Calculated properties

We ran G0W0@ωB97X-D3(BJ)//ωB97X-D3(BJ) on gaseous MoHF4 (name: tetrafluorohydridomolybdenum) (remark: not checked against measurements) and found that its binding energy of occupied level 1 (counted from the highest, with levels of like energy grouped) is 10.3 eV, its binding energy of occupied level 2 (counted from the highest, with levels of like energy grouped) is 13.6 eV, its binding energy of occupied level 3 (counted from the highest, with levels of like energy grouped) is 13.9 eV, its binding energy of occupied level 4 (counted from the highest, with levels of like energy grouped) is 14.8 eV, its binding energy of occupied level 5 (counted from the highest, with levels of like energy grouped) is 14.9 eV and its binding energy of occupied level 6 (counted from the highest, with levels of like energy grouped) is 15.0 eV. We ran G0W0@ωB97X-D3(BJ)//ωB97X-D3(BJ) on gaseous Ti(C5Me5)H3 (name: trihydrido(pentamethylcyclopentadienyl)titanium) (remark: not checked against measurements) and found that its binding energy of occupied level 1 (counted from the highest, with levels of like energy grouped) is 8.7 eV, its binding energy of occupied level 2 (counted from the highest, with levels of like energy grouped) is 9.7 eV, its binding energy of occupied level 3 (counted from the highest, with levels of like energy grouped) is 10.1 eV, its binding energy of occupied level 4 (counted from the highest, with levels of like energy grouped) is 12.0 eV, its binding energy of occupied level 5 (counted from the highest, with levels of like energy grouped) is 12.3 eV and its binding energy of occupied level 6 (counted from the highest, with levels of like energy grouped) is 13.0 eV. We ran G0W0@ωB97X-D3(BJ)//ωB97X-D3(BJ) on gaseous Ge(OEt)4 (name: tetraethoxygermane) and found that its binding energy of occupied level 1 (counted from the highest, with levels of like energy grouped) is 10.4 eV, its binding energy of occupied level 2 (counted from the highest, with levels of like energy grouped) is 10.6 eV, its binding energy of occupied level 3 (counted from the highest, with levels of like energy grouped) is 11.3 eV, its binding energy of occupied level 4 (counted from the highest, with levels of like energy grouped) is 11.6 eV, its binding energy of occupied level 5 (counted from the highest, with levels of like energy grouped) is 12.0 eV and its binding energy of occupied level 6 (counted from the highest, with levels of like energy grouped) is 13.1 eV. We ran G0W0@ωB97X-D3(BJ)//ωB97X-D3(BJ) on gaseous RhCp(chd) (name: (1,3-cyclohexadiene)(cyclopentadienyl)rhodium) (remark: not checked against measurements) and found that its binding energy of occupied level 1 (counted from the highest, with levels of like energy grouped) is 7.2 eV, its binding energy of occupied level 2 (counted from the highest, with levels of like energy grouped) is 8.0 eV, its binding energy of occupied level 3 (counted from the highest, with levels of like energy grouped) is 8.2 eV, its binding energy of occupied level 4 (counted from the highest, with levels of like energy grouped) is 8.5 eV, its binding energy of occupied level 5 (counted from the highest, with levels of like energy grouped) is 10.0 eV and its binding energy of occupied level 6 (counted from the highest, with levels of like energy grouped) is 10.8 eV. When gaseous Ta(NH2)3 (name: triamidotantalum) is calculated with G0W0@ωB97X-D3(BJ)//ωB97X-D3(BJ) (remark: not checked against measurements), the binding energy of occupied level 1 (counted from the highest, with levels of like energy grouped) is 5.5 eV, the binding energy of occupied level 2 (counted from the highest, with levels of like energy grouped) is 10.0 eV, the binding energy of occupied level 3 (counted from the highest, with levels of like energy grouped) is 10.2 eV, the binding energy of occupied level 4 (counted from the highest, with levels of like energy grouped) is 13.2 eV, the binding energy of occupied level 5 (counted from the highest, with levels of like energy grouped) is 14.3 eV and the binding energy of occupied level 6 (counted from the highest, with levels of like energy grouped) is 16.5 eV. When gaseous InMe2(OCH2CF3) (name: dimethyl(2,2,2-trifluoroethoxo)indium) is calculated with G0W0@ωB97X-D3(BJ)//ωB97X-D3(BJ), the binding energy of occupied level 1 (counted from the highest, with levels of like energy grouped) is 9.8 eV. We ran G0W0@ωB97X-D3(BJ)//ωB97X-D3(BJ) on gaseous Ir(OH)2 (name: dihydroxoiridium) (remark: not checked against measurements; a ground state's spin is unsure; spin-contaminated) and found that its binding energy of occupied level 1 (counted from the highest, with levels of like energy grouped) is 9.0 eV, its binding energy of occupied level 2 (counted from the highest, with levels of like energy grouped) is 9.2 eV, its binding energy of occupied level 3 (counted from the highest, with levels of like energy grouped) is 9.3 eV, its binding energy of occupied level 4 (counted from the highest, with levels of like energy grouped) is 9.5 eV, its binding energy of occupied level 5 (counted from the highest, with levels of like energy grouped) is 9.8 eV and its binding energy of occupied level 6 (counted from the highest, with levels of like energy grouped) is 12.5 eV. We ran G0W0@ωB97X-D3(BJ)//ωB97X-D3(BJ) on gaseous Fe(O2CH)2 (name: bis(formato)iron) (remark: not checked against measurements) and found that its binding energy of occupied level 1 (counted from the highest, with levels of like energy grouped) is 9.5 eV, its binding energy of occupied level 2 (counted from the highest, with levels of like energy grouped) is 11.1 eV, its binding energy of occupied level 3 (counted from the highest, with levels of like energy grouped) is 11.7 eV, its binding energy of occupied level 4 (counted from the highest, with levels of like energy grouped) is 11.8 eV, its binding energy of occupied level 5 (counted from the highest, with levels of like energy grouped) is 11.9 eV and its binding energy of occupied level 6 (counted from the highest, with levels of like energy grouped) is 12.4 eV.